AlNiDy [P-62m]
functional: DFT-r2SCAN
average interband ε2 from 800 to 2500 nm: 33.7
mean absorption cross section per unit volume of a small sphere in water at wavelengths from 700 to 1350 nm: 6.7 μm² per μm³
mean absorption cross section per unit volume of a small sphere in water at wavelengths from 400 to 700 nm: 15.1 μm² per μm³